Calculated properties

optB86b-vdW predicts that a substitutional O impurity at the N site (O_{N}) (site 2 of 3) in Ti7CN6 [R-3m, No. 166] (with 16.7% oxygen) has an average DOS within approximately ±0.4 eV of the Fermi level of 0.419 states/eV per atom.